First-principles data

clean Ru(0001) surface, reaction Ru(dmbd)(CO)3 → Ru(dmbd)(CO)3* (between the inhibitors; Ru(dmbd)(CO)3 = tricarbonyl(2,3-dimethylbutadiene)ruthenium) at a full inhibitor layer of aniline (bound by aniline → C6H6N* + ½ H2; 1.9 per nm²), surface cell area 1.57 nm², p = 10 Pa; transition-state theory on rev-vdW-DF2//r²SCAN+rVV10 (remark: not checked against measurements; from a constrained structure, not a true saddle; the top may be a constrained point on the way into the layer; with estimated vibrations); common logarithm of the forward reaction rate coefficient (per second, from the adsorbed state) at 250 °C: 7.3
amorphous SiO2 with 4.1 OH/nm², reaction O-[C5H13O2Si]* + HfCp2Me2 → O-Hf(C5H5)2Me* + [C5H13O2Si]Me (HfCp2Me2 = bis(cyclopentadienyl)dimethylhafnium) at a full inhibitor layer of trimethoxy(propyl)silane (bound by Si(nPr)(OMe)3 + H* → SiC5H13O2* + CH4O; 2.8 per nm²), less one molecule per cell,, surface cell area 1.45 nm², p = 10 Pa; transition-state theory on HSE06-D3(BJ)//r²SCAN+rVV10 (remark: not checked against measurements; a higher saddle may lie on the way; from a constrained structure, not a true saddle; one patch of a glass that a learned potential made; the slab has a lower form; with estimated vibrations); common logarithm of the forward reaction rate coefficient (per second, from the adsorbed state) at 250 °C: -13.5
clean W(110) surface, reaction Hf(MeCp)2Me(OMe) → Hf(MeCp)2(OMe)* + Me* (Hf(MeCp)2Me(OMe) = methoxo(methyl)bis(methylcyclopentadienyl)hafnium) at a full inhibitor layer of acetic acid (bound by AcOH → C2H3O2* + ½ H2; 7.4 per nm²), less one molecule per cell,, surface cell area 1.48 nm², p = 10 Pa; transition-state theory on rev-vdW-DF2//r²SCAN+rVV10 (remark: not checked against measurements; from a constrained structure, not a true saddle; the inhibitors move aside, over an unknown barrier; with estimated vibrations); common logarithm of the forward reaction rate coefficient (per second, from the adsorbed state) at 250 °C: -28.3
Cu2O(100) with 5.6×10¹⁴ cm⁻² bridging OH (copper native oxide model), reaction Hf(NO3)4 → Hf(NO3)3* + NO3*, surface cell area 1.43 nm², p = 10 Pa; transition-state theory on rev-vdW-DF2//r²SCAN+rVV10 (remark: this method missed its lab check on sticking probabilities; with estimated vibrations); common logarithm of the forward reaction rate coefficient (per second, from the adsorbed state) at 250 °C: 0.6
OH/NH-covered β-Si3N4(0001), with 6.0 OH nm⁻² and 6.0 NH nm⁻², reaction aniline → NHPh* + H* (by N-H scission, opening one of the surface's Si-N bonds), surface cell area 1.50 nm², p = 10 Pa; transition-state theory on rev-vdW-DF2//r²SCAN+rVV10 (remark: this method missed its lab check on sticking probabilities; the slab has a lower form; with estimated vibrations); common logarithm of the forward reaction rate coefficient (per second, from the adsorbed state) at 250 °C: -14.1
amorphous Al2O3 with 7.2 OH/nm², reaction AsH3 → AsH2* + H*, surface cell area 1.11 nm², p = 10 Pa; transition-state theory on rev-vdW-DF2//r²SCAN+rVV10 (remark: this method missed its lab check on sticking probabilities; one patch of a glass that a learned potential made; the slab has a lower form; with estimated vibrations); common logarithm of the forward reaction rate coefficient (per second, from the adsorbed state) at 250 °C: -4.8
amorphous HfO2 with 6.7 OH/nm², reaction O-H* + Hf(NEtMe)4 → O-Hf(NEtMe)3* + HNEtMe (Hf(NEtMe)4 = tetrakis(ethylmethylamido)hafnium) at a full inhibitor layer of butylphosphonic acid (bound by BuPO3H2 + OH* → PC4H10O3* + H2O; 3.3 per nm²), surface cell area 1.19 nm², p = 10 Pa; transition-state theory on ωB97M-V//r²SCAN+rVV10 (remark: not checked against measurements; a structure isn't fully relaxed; from a constrained structure, not a true saddle; one patch of a glass that a learned potential made; other bonds change too; with estimated vibrations); common logarithm of the forward reaction rate coefficient (per second, from the adsorbed state) at 250 °C: -30.4
bare TiN(100) slab, reaction Mo(cht)(CO)3 → MoC10H8O3* (in which its C bonds to the surface's N; Mo(cht)(CO)3 = tricarbonyl(cycloheptatriene)molybdenum), surface cell area 1.16 nm², p = 10 Pa; transition-state theory on rev-vdW-DF2//r²SCAN+rVV10 (remark: this method missed its lab check on sticking probabilities; the adsorbed molecule has a nearly broken bond; with estimated vibrations); common logarithm of the forward reaction rate coefficient (per second, from the adsorbed state) at 250 °C: 0.2
amorphous Ta2O5 with 4.7 OH/nm², reaction MoOCl4 → MoOCl3* + Cl* (with one of the surface's O pulled off it and onto the Mo), surface cell area 1.27 nm², p = 10 Pa; transition-state theory on optB88-vdW//r²SCAN+rVV10 (remark: r2SCAN+rVV10 missed its lab check on sticking probabilities; a lower path may exist; includes a surface proton's move; one patch of a glass that a learned potential made; the slab has a lower form; with estimated vibrations); common logarithm of the forward reaction rate coefficient (per second, from the adsorbed state) at 250 °C: 8.7
AlN(0001), with NH2 on three in four of the top Al atoms and NH3 on the rest, reaction N-H* + Mo(NtBu)2(NMe2)2 → N-Mo(NtBu)(NHtBu)(NMe2)2* (Mo(NtBu)2(NMe2)2 = bis(tert-butylimido)bis(dimethylamido)molybdenum), 1.00 nm² cell, gas at 10 Pa; transition-state theory on rev-vdW-DF2//r²SCAN+rVV10 (remark: this method missed its lab check on sticking probabilities; a lower path may exist; crowded by its periodic images; the polar slab has an unscreened field; the saddle may be that of another motion; with estimated vibrations); common logarithm of the forward reaction rate coefficient (per second, from the adsorbed state) at 250 °C: -10.9
clean Mo(110) surface, reaction MoOF4 → MoF4* + O* at a full inhibitor layer of aniline (bound by aniline → C6H6N* + ½ H2; 2.6 per nm²), surface cell area 1.54 nm², p = 10 Pa; transition-state theory on optB88-vdW//r²SCAN+rVV10 (remark: not checked against measurements; an unconfirmed saddle; each molecule is taken to wait as the bound ion; its electronic state is in doubt; the adsorbed precursor is ionized, so this holds only at about one per cell; with estimated vibrations); common logarithm of the forward reaction rate coefficient (per second, from the adsorbed state) at 400 °C: 2.5
clean Cu(111) surface, reaction Ru(tmm)(CO)3 → Ru(CO)3* + tmm* (Ru(tmm)(CO)3 = tricarbonyl(trimethylenemethane)ruthenium) at a full inhibitor layer of CF3COOH (bound by CF3COOH → C2O2F3* + ½ H2; 6.1 per nm²), surface cell area 1.48 nm², p = 10 Pa; transition-state theory on rev-vdW-DF2//r²SCAN+rVV10 (remark: not checked against measurements; a surface atom is drawn up, over an unknown barrier; from a constrained structure, not a true saddle; with estimated vibrations); common logarithm of the forward reaction rate coefficient (per second, from the adsorbed state) at 250 °C: -18.5
hydroxylated monoclinic ZrO2(-111) facet bearing 4.5 bridging OH groups per square nanometer, reaction MoCl5 → MoCl4* + Cl* at a full inhibitor layer of bis(dimethylamino)dimethylsilane (bound by SiMe2(NMe2)2 + H* → SiC4H12N* + C2H7N; 2.3 per nm²), surface cell area 1.33 nm², p = 10 Pa; transition-state theory on HSE06-D3(BJ)//r²SCAN+rVV10 (remark: not checked against measurements; from a constrained structure, not a true saddle; the reference layer relaxed to a lower form; with estimated vibrations); common logarithm of the forward reaction rate coefficient (per second, from the adsorbed state) at 400 °C: -15.8
amorphous MoO3 surface bearing 4.1 OH groups per square nanometer, a model of the native oxide on Mo metal, reaction O-H* + MoO2Br2 → O-MoOBr2(OH)*, surface cell area 1.46 nm², p = 10 Pa; transition-state theory on HSE06-D3(BJ)//r²SCAN+rVV10 (remark: r2SCAN+rVV10 missed its lab check on sticking probabilities; an upper limit; from a constrained structure, not a true saddle; one patch of a glass that a learned potential made; with estimated vibrations); common logarithm of the forward reaction rate coefficient (per second, from the adsorbed state) at 250 °C: 6.4